Simulation summary

gaseous Ni(CO)3(CNMe) (name: tricarbonyl(methyl isocyanide)nickel) was studied in binary-encounter-Bethe (BEB) theory on G0W0 levels//ωB97X-D3(BJ) (remark: not checked against measurements), where its total electron-impact ionization cross section at 8 eV equals 0.0746 Å², its total electron-impact ionization cross section at 10 eV equals 0.622 Å², its total electron-impact ionization cross section at 12 eV equals 1.21 Å², its total electron-impact ionization cross section at 15 eV equals 2.29 Å², its total electron-impact ionization cross section at 20 eV equals 5.70 Å² and its total electron-impact ionization cross section at 30 eV equals 11.6 Å².
Within binary-encounter-Bethe (BEB) theory on G0W0 levels//ωB97X-D3(BJ), gaseous Mo(NH2) (name: amidomolybdenum) (remark: not checked against measurements; a structure keeps a stray imaginary mode) is found to have a total electron-impact ionization cross section at 8 eV of 0.243 Å², a total electron-impact ionization cross section at 10 eV of 1.30 Å², a total electron-impact ionization cross section at 12 eV of 2.51 Å², a total electron-impact ionization cross section at 15 eV of 4.16 Å², a total electron-impact ionization cross section at 20 eV of 6.33 Å² and a total electron-impact ionization cross section at 30 eV of 8.74 Å².
Within binary-encounter-Bethe (BEB) theory on Hartree-Fock orbitals with an ωB97M-V threshold, gaseous Y(NH2)(NEtMe)2 (name: amidobis(ethylmethylamido)yttrium) (remark: not checked against measurements) is found to have a total electron-impact ionization cross section at 8 eV of 0.145 Å², a total electron-impact ionization cross section at 10 eV of 0.901 Å², a total electron-impact ionization cross section at 12 eV of 2.05 Å², a total electron-impact ionization cross section at 15 eV of 4.60 Å², a total electron-impact ionization cross section at 20 eV of 10.5 Å² and a total electron-impact ionization cross section at 30 eV of 19.1 Å².
gaseous ZrEt (name: ethylzirconium) was studied in binary-encounter-Bethe (BEB) theory on G0W0 levels//ωB97X-D3(BJ) (remark: not checked against measurements; a ground state's spin is unsure), where its total electron-impact ionization cross section at 8 eV equals 1.48 Å², its total electron-impact ionization cross section at 10 eV equals 3.06 Å², its total electron-impact ionization cross section at 12 eV equals 4.49 Å², its total electron-impact ionization cross section at 15 eV equals 6.41 Å², its total electron-impact ionization cross section at 20 eV equals 9.19 Å² and its total electron-impact ionization cross section at 30 eV equals 12.2 Å².